First-principles data

TaTiP2 (Pc) by RPA@PBEsol (remark: doubtful: it includes the strain energy of another functional's geometry) -> alloy formation enthalpy from the I41md parent compounds TiP and TaP 12.54 meV atom⁻¹